{"formula": "zincblende CdTe", "case": "F_Te–V_Cd center, charge -1, Cs symmetry", "xc": "HSE06 at r²SCAN's lattice", "mean distance from F to 2 Cd neighbours (for the defect's F, 64-site cell, one k-point) [Å]": 2.212}